Calculated properties

## α-GaN, P$_{\mathrm{N}}$-Fe$_{\mathrm{Ga}}$ associate, charge 0, spin 5/2, about C3v symmetry, nucleus: N with 3 Ga at 1.94 Å and 1 Fe at 1.95 Å, 1.95 Å from the atom with the most spin, mean of 3 alike
PBEsol on HSE06 geometries results
a$_{iso}$(¹⁴N): 3.40 MHz
axial part b of the ¹⁴N hyperfine interaction (A∥ = a$_{iso}$ + 2b): 0.88 MHz
¹⁴N nuclear quadrupole coupling constant: -1.09 MHz
Voronoi atomic spin population ρ: 0.197 electrons